Within HSE06, a La vacancy (V(La)) in orthorhombic LaYTe3 (Cmcm) (remark: further charges may be stable) is found to have a transition level above valence band (-1/-2) of 0.44 eV, a transition level below conduction band (-1/-2) of 0.13 eV, a transition level above valence band (-2/-3) of 0.51 eV and a transition level below conduction band (-2/-3) of 0.06 eV.
Within r2SCAN, the (10-11) surface of AlB2-type BaGa2 (P6/mmm) (ending in Ga over Ba) is found to have a tensile surface stress averaged over directions of 0.3 N/m.
Within r2SCAN, a (110)-oriented surface of orthorhombic Cu3AsS4 (Pmn21) (terminated by CuS over CuS and CuS) is found to have a surface energy of 0.26 J/m2.
Within r2SCAN, the (001) surface of La2Mo2O7 (Pnnm) (ending in La2Mo2O7 over La2Mo2O7) is found to have an outer atoms move out from slab middle (La) of -0.14 Å and an outer atoms move out from slab middle (Mo) of -0.12 Å.
Within r2SCAN, the (10-10) surface of CaCu5-type LaCu5 (P6/mmm) (ending in Cu over 2 Cu) is found to have a work function of 4.33 eV.
Within r2SCAN+rVV10 with HSE06 band edges, a H interstitial (H(i)) in tetragonal Al2BiSb (I-42d) (growth conditions giving the lowest defect formation energy) is found to have a formation energy with Fermi level at valence band top (charge +1) of 1.35 eV and a formation energy with Fermi level at valence band top (charge -1) of 2.01 eV.
A (100)-oriented surface of monoclinic Li4P2O8·4H2O (P21/c) (terminated by H over LiO) was studied in r2SCAN, where its outer atoms move out from slab middle (H) equals 0.15 Å.
Within r2SCAN, a (010)-oriented surface of orthorhombic PuPt (Cmcm) (terminated by Pu over Pt) is found to have a work function of 2.66 eV.